DFT results

At the DFT-r2SCAN level, CrMnNi2 (space group I-4m2) shows a bulk resistivity times mean free path along the axis where the product is largest of 13.0 ×10⁻¹⁶ Ω m² and a spin polarisation of the current of 37 %.